With PBE, we obtain for CaPI (Fmmm) a density of 3.509 g/cm³, a mean distance to the nearest neighbour of 2.753 Å, a lattice constant a of 7.652 Å, a lattice constant b of 8.936 Å, a lattice constant c of 10.96 Å and a mean distance from the P site to its first shell of neighbours of 2.061 Å.

With PET-OMAD-S (machine-learned potential), we obtain for Zn4S3Se (P3m1) (+1.5% biaxial strain in the (0001) plane) a volume of 20 Å³ per atom.

In experiments on ZnS (P63mc), the band gap is 3.84 eV (6H). Calculations on 6H-zinc(II) sulfide (input structure: variant 2 in space group P63mc) with PBE+D4 yield a theoretical smallest direct gap of 2.203 eV.

In experiments on SnTe (Fm-3m), the longitudinal speed of sound is 3.005 km/s, the transverse speed of sound is 1838 m/s, or 1.838 km/s and the Debye temperature is 132 K (cubic). Calculations on rock-salt tin monotelluride with PBEsol yield a longitudinal speed of sound in a polycrystal of 3.672 km/s, a transverse speed of sound in a polycrystal of 2.171 km/s and an elastic Debye temperature of 227.7 K.

With PBE, we obtain for SnGe5 (P3m1) a density of states within about 0.2 eV of the Fermi level of 0.067 states/eV per atom.

With PBE+D3(BJ), we obtain for AgSbPCl (Amm2) (at 3 GPa) a density of states within about 0.2 eV of the Fermi level of 0.189 states/eV per atom.

Calculations on ZrTiSi$_{2}$ (Pmc2$_{1}$) (-1% [001] uniaxial strain) with PBEsol yield a volume of 16 Å³ per atom.

With PBE, we obtain for Cs4BaBr6 (R-3c) an electron effective mass of 0.39 electron masses.

With LDA, we obtain for elemental selenium (Se) (P3$_{1}$21) (+1% [11-20] uniaxial strain) an energy relative to the unstrained cell of 0.185 meV/atom and a uniaxial stress, positive in tension of 0.297 GPa.

With PBE+D3(BJ), we obtain for MnC2O6 (P2_1/c, No. 14) (under biaxial strain of +2.4% in the (001) plane, other dimensions fixed) a magnetic moment of 0.3 μB per atom.

With RPBE, we obtain for BST 50/50 (BaSrTi$_{2}$O$_{6}$) (P4/mmm) an electron effective mass of 0.59 electron masses.

With PBEsol, we obtain for LiMgAuSn (F-43m) a lowest optical phonon at the zone centre (negative if imaginary) of 103.0 cm⁻¹.